Computed values

Calculations on RuAl2 (space group I4/mmm) (+2% uniaxial strain along [110]) with r2SCAN yield an optical reflectivity at a wavelength of 589 nm of 42.36 %, a refractive index n (λ = 589 nm) of 4.541, a k at 589 nm of 0.900, a refractive index n (λ = 193 nm) of 2.313 and a k at 193 nm of 2.556.
With HSE06+BSE, we obtain for tetragonal YbFCl (space group P4/nmm) (P = 6 GPa) an optical reflectivity at a wavelength of 589 nm of 9.858 % and a refractive index n (λ = 589 nm) of 1.915.
With PBEsol, we obtain for stannite Cu2HgSnSe4 (+2% (001) biaxial strain, out-of-plane dimension fixed) an optical reflectivity at a wavelength of 589 nm of 30.98 %, a refractive index n (λ = 589 nm) of 2.892, a k at 589 nm of 1.270, a refractive index n (λ = 193 nm) of 1.788 and a k at 193 nm of 1.989.
Calculations on hexagonal AlB2As3 (space group P63mc) (constrained to the AlB2P3 lattice) with r2SCAN yield an optical reflectivity at a wavelength of 589 nm of 29.59 %, a refractive index n (λ = 589 nm) of 3.374, a k at 589 nm of 0.185, a refractive index n (λ = 193 nm) of 2.487 and a k at 193 nm of 3.496.
With PBEsol, we obtain for rhombohedral CdO (cadmium monoxide) (space group R3m) an optical reflectivity at a wavelength of 589 nm of 15.05 %, a refractive index n (λ = 589 nm) of 2.031, a k at 589 nm of 0.614, a refractive index n (λ = 193 nm) of 1.699 and a k at 193 nm of 0.620. When CdO (phase not stated) is measured, the refractive index is 2.49 (lithium light).
With AM05, we obtain for hexagonal La2PdAs2 (space group P63/mmc) an optical reflectivity at a wavelength of 589 nm of 40.52 %, a refractive index n (λ = 589 nm) of 3.554, a k at 589 nm of 1.778, a refractive index n (λ = 193 nm) of 1.570 and a k at 193 nm of 2.241.
With SCAN, we obtain for hexagonal Zr6InSi (space group P-6m2) an optical reflectivity at a wavelength of 589 nm of 56.29 %, a refractive index n (λ = 589 nm) of 3.224, a k at 589 nm of 3.415, a refractive index n (λ = 193 nm) of 1.466 and a k at 193 nm of 2.446.
With HSE06+BSE, we obtain for akimotoite (magnesium metasilicate) (space group R-3) ((11-20) biaxial strain, ε = -3%) an optical reflectivity at a wavelength of 589 nm of 7.923 %, a refractive index n (λ = 589 nm) of 1.784, a refractive index n (λ = 193 nm) of 2.003 and a k at 193 nm of 0.000. When unstrained MgSiO3 (enstatite (orthorhombic)) is measured, the refractive index is 1.65 (at 589 nm, single value).